DFT results

Q: What does rev-vdW-DF2 give for the bond-breaking step CH3CH2I* → CH2CH2I* + hydrogen adatom on ruthenium (0001) with a preadsorbed C2H5 density of 4.9 nm⁻² (periodic surface cell of 1.02 square nanometres) (remark: the layer has a lower arrangement that the search missed; the barrier may be too high, as the path starts above the reactants' lowest state; the search may have missed a lower arrangement of the layer)?
A: The C–H distance in the transition state, breaking bond is 1.56 Å, the absolute value of the transition-state imaginary frequency, frozen slab is 951 cm-1, the transition-state net Bader charge of the adsorbate is -0.16 e and the ZPE correction to the forward barrier is -0.16 eV.

Q: What does rev-vdW-DF2 give for CCH2CHCC* → CCHCHCC* + H* on Ir(100)?
A: The C–H distance in the transition state, breaking bond is 1.46 Å, the absolute value of the transition-state imaginary frequency, frozen slab is 795 cm-1, the transition-state net Bader charge of the adsorbate is -0.69 e and the ZPE correction to the forward barrier is -0.15 eV.

Q: What does rev-vdW-DF2 give for the reaction Rh(EtCp)(chd)* → Rh(cyclo[C(CHCH3)CHCHCHCH])(chd)* + H* on Rh(100) (chd: 1,3-cyclohexadiene)?
A: The C–H distance in the transition state, breaking bond is 1.40 Å, the absolute value of the transition-state imaginary frequency, frozen slab is 550 cm-1, the transition-state net Bader charge of the adsorbate is 0.11 e and the ZPE correction to the forward barrier is -0.13 eV.